At the PBEsol level, a Cl-for-S substitution in Zn5SSe3Te (R3m, #160) (1 in 4) (remark: doubtful) shows a substitution energy E_sub of 1.24 eV.

According to SCAN+rVV10, a Zr-for-Cu substitution (site 2 of 2) in kesterite-type ZnCu2GeTe4 (1 in 8) (remark: doubtful: it includes the strain energy of another functional's geometry) has a substitution energy E_sub of 0.10 eV.

At the PBEsol level, a Li-for-Hf substitution in Hf2Si (hafnium silicide) (I4/mcm, #140) (1 in 16) shows a substitution energy E_sub of 2.43 eV.

At the PET-MAD-S 1.6+D3(BJ) (machine-learned potential) level, Ge substituting for In in YSc3In2N6 (P-3m1) (1 in 8) shows a substitution energy E_sub of 1.11 eV.

At the r²SCAN+D3(BJ) level, a Br-for-Te substitution in 1T-SiTe2 (1 in 18) shows a substitution energy E_sub of -1.15 eV.

At the r2SCAN level, Mo substituting for Cu in delafossite CuInO2 (R-3m) (1 in 7) shows a substitution energy E_sub of 2.01 eV.

At the rev-vdW-DF2 level, a Sb-for-Te substitution (site 1 of 2) in HgCu2SiSTe3 (Cm, #8) (1 in 12) (remark: doubtful: it includes the strain energy of another functional's geometry) shows a substitution energy E_sub of 0.63 eV.

According to r2SCAN, a Mg-for-Ti substitution (site 1 of 3) in intermetallic Ti4CoCu3 (P4mm, #99) (1 in 16) has a substitution energy E_sub of 0.61 eV.

According to PBEsol, an Au-for-Ir substitution (next to 6 Ir, 2 Ru and 5 Si) in RuIr3Si2 (ruthenium iridium silicide) (Pmc21, #26) (1 in 12) has a substitution energy E_sub of 1.19 eV.

At the vdW-DF level, a Sn-for-Mo substitution in HfZrMoN3 (hafnium zirconium molybdenum nitride) (P63mc, #186) (1 in 8) (remark: doubtful: it includes the strain energy of another functional's geometry) shows a substitution energy E_sub of 3.32 eV.

According to r²SCAN+rVV10, Al substituting for Fe (site 2 of 5) in Fe5Co2Ni (R3m) (1 in 20) (remark: doubtful: it includes the strain energy of another functional's geometry) has a substitution energy E_sub of -0.80 eV.

According to HSE06, an Y-for-Zr substitution (14-fold site) in intermetallic Zr3Pt5 (P4/mmm, #123) (1 in 12) (remark: doubtful) has a substitution energy E_sub of 0.24 eV.

At the HSE06 level, an In-for-Mn substitution in L21 Co2MnSi (1 in 8) (remark: doubtful: it includes the strain energy of another functional's geometry) shows a substitution energy E_sub of 2.32 eV.

According to LDA, Ge substituting for Si (site 2 of 2) in ZrTiPt2Si2 (P-4m2) (1 in 8) has a substitution energy E_sub of 0.06 eV.

According to HSE06, a Tl-for-Al substitution in MgV4AlC2 (magnesium vanadium aluminum carbide) (P-6m2, #187) (1 in 4) has a substitution energy E_sub of 1.50 eV.

According to r2SCAN, Ag substituting for Ge (6-fold site) in Al6Ge5 (R-3c) (1 in 20) (remark: doubtful) has a substitution energy E_sub of 1.13 eV.